Computed values

[SOGGA] TiCo₂Ge [Pm-3m] (remark: doubtful: it includes the strain energy of another functional's geometry): configurational energy (Fm-3m ordering taken as zero) = 169.7 meV per atom
[PBEsol] CrCo2Sn [Fm-3m]: average volume per atom = 12.9 Å^3/atom